Simulation summary

With r2SCAN+U, we obtain for MgFe4O5 in P-1, No. 2 a heat of formation of -1.74 eV atom⁻¹. With r2SCAN+rVV10, we obtain for GeIr2O7 in P21/c, No. 14 a mean atomic volume of 10.6 Å³/atom.